unpassivated Si(100) with a p(2×2) buckled-dimer reconstruction, reaction TaCl5 → TaCl4* + Cl* (dissociative adsorption), simulation cell of area 1.18 nm² by r2SCAN+rVV10 (remark: its k-points omit Γ, so the gap may be too wide) → highest occupied level of the slab (before the step, relative to vacuum) -5.35 eV, lowest unoccupied level of the slab (before the step, relative to vacuum) -4.90 eV
α-cristobalite SiO2(101) with 4.9 single silanols per nm², reaction Y-O-H* + Ti(OMe)4 → Y-O-Ti(OMe)3* + MeOH (next cycle's ligand exchange; following O-H* + YCp3 → O-Y(C5H5)2* + CpH and then O-Y(C5H5)2* + H2O → O-Y(C5H5)(OH)* + CpH and then O-Y(C5H5)(OH)* + H2O → O-Y(OH)2* + CpH; the grafted Y is bonded to three O and one OH of the surface), 1.63 nm² cell by r2SCAN+rVV10 (remark: a surface group had already gained or lost an atom, unlike in the equation; the reference surface relaxed to a lower form; the starting fragment isn't quite the equation's) → highest occupied level of the slab (before the step, relative to vacuum) -6.77 eV, lowest unoccupied level of the slab (before the step, relative to vacuum) -1.23 eV, change in the cell's outward dipole (at the transition state, from the surface before the step) 0.07 e Å
clean InP(110), reaction Al(CH3)3(g) → Al(CH3)2* + CH3* (dissociative adsorption; Al(CH3)2 goes to the P atom and CH3 to the In atom) at two top atoms that face each other across a trough (bare In and bare P), 1.47 nm² cell by r2SCAN+rVV10 (remark: its k-points omit Γ, so the gap may be too wide) → highest occupied level of the slab (before the step, relative to vacuum) -5.61 eV, lowest unoccupied level of the slab (before the step, relative to vacuum) -3.66 eV
a-Si$_3$N$_4$ surface at coverages of 4.3 nm⁻² for NH$_2$ and 4.3 nm⁻² for NH, etch step (*N)SiF3 + HF(g) → *NH + SiF4(g) (HF breaking the last Si-N back bond, with a neighbouring group of the surface as the proton's relay; once the site has reacted with 2 HF), initial coordination shell of the reacting Si: 3 F at 1.57, 1.58 and 1.59 Å plus 1 N at 1.68 Å, scissile bond 1.68 Å, supercell area 1.16 nm² by r2SCAN+rVV10 (remark: its edge-sharing tetrahedra may be unusually reactive; one patch of a glass that a learned potential made; one site of one small amorphous model; the reference surface relaxed to a lower form; the surface is metastable, as it has a lower form) → highest occupied level of the slab (after the step, with any gaseous product gone, relative to vacuum) -4.65 eV, lowest unoccupied level of the slab (after the step, with any gaseous product gone, relative to vacuum) -0.75 eV, change in the cell's outward dipole (after the step, with any gaseous product gone, from the surface before the step) 0.28 e Å
Ge(111):H (1 H per top Ge), etch step (*Ge)SiF3 + H2O(g) → *GeH + SiF3(OH)(g) (H2O breaking the last Si-Ge back bond), in-plane cell area of 1.25 nm² by r2SCAN+rVV10 (remark: its k-points omit Γ, so the gap may be too wide) → highest occupied level of the slab (before the step, relative to vacuum) -5.08 eV, lowest unoccupied level of the slab (before the step, relative to vacuum) -3.59 eV, highest occupied level of the slab (after the step, with any gaseous product gone, relative to vacuum) -4.69 eV
hydroxylated MgO(111) with 13.1 bridging OH per nm², etch step *Mg + *OH + HF(g) + NH3(g) → *Mg-F + H2O(g) + NH3(g) (HF turning OH into H2O, with NH3 as the proton's relay), in-plane cell area of 0.91 nm² by r2SCAN+rVV10 → highest occupied level of the slab (before the step, relative to vacuum) -3.81 eV, lowest unoccupied level of the slab (before the step, relative to vacuum) -0.59 eV